Simulation summary

SnAlCuS₄ [I4̄, no. 82], lattice fixed to that of CuAlSnSe₄; HSE06; calculated band gap 2.27 eV
ZnMnGe [P4/nmm, no. 129]; HISS (remark: not the ground state); calculated band gap 0.00 eV
Al5P4Sb [Cm]; HSE06; calculated band gap 1.28 eV
MgPbSSe [P4̄m2, no. 115], lattice fixed to that of CdMgSSe; HSE06; calculated band gap 0.71 eV